zirconium tungsten oxide (Zr2WO6) in C2/m
functional: r2SCAN+U+rVV10
atomic volume: 12 Å3/atom